Within HSE06 on r2SCAN geometries, an O atom (bonded to 3 Ga at 1.84 to 1.89 Å) (the 4th highest in coupling of 4 such) in Ga2O3 (amorphous) (defect-free, quenched sample 5) (remark: such values missed their lab check; a learned potential made the glass) is found to have a NQCC C_Q for ¹⁷O of 3.54 MHz.
An O atom (neighbours Ga at 1.83 Å (which has 3 O), In at 2.03 Å (5 O), Zn at 2.10 Å (4 O); 3.14 Å from the defect) at an O vacancy (charge 0; the missing O was bonded to 1 In, 1 Ga and 1 Zn; nearest metals In at 1.6 Å, Ga at 1.7 Å, Zn at 1.8 Å, In at 3.7 Å and Zn at 4.0 Å) in amorphous InGaZnO4 of low density (4.75 g/cm³) was studied in LAK with a full core hole on r2SCAN geometries (remark: such values missed their lab check; a learned potential made the glass), where its change in oxygen K-edge X-ray absorption onset energy from that of the same atom without the defect equals -0.58 eV and its change in oxygen K-edge X-ray absorption centroid energy from that of the same atom without the defect equals 0.13 eV.
Within HSE06 (relaxed in HSE06), interstitial Cl in amorphous Ga-Zn oxide (Ga:Zn = 1:2) (at a site where it rests at charge -1 as a chloride ion, with Cl bonded to Zn at 2.35 Å, Zn at 2.42 Å, Zn at 2.55 Å, Fermi level at the conduction band minimum, against ½Cl2) (remark: a learned potential made the glass; not checked against measurements; one site in one model) is found to have an E_f (q = -1) of -1.78 eV.
Within DFT-r2SCAN, silver at the coincidence-lattice interface of molybdenum (110) with the tantalum-terminated (0001) face of WC-type TaN (most stable site, one solute atom per 1.05 nm², matched at 15:14 surface cells, rotated by 0.4°, TaN strained by 1.4% and -0.7%) (remark: an idealized interface, with no sites tried inside the TaN) is found to have a smallest Ag-Ta spacing around the Ag solute of 2.74 Å, a smallest Ag-Mo spacing around the Ag solute of 2.74 Å, a Bader charge of the silver solute of -0.76 e and a volume of the Voronoi polyhedron around the Ag solute of 16.8 Å³.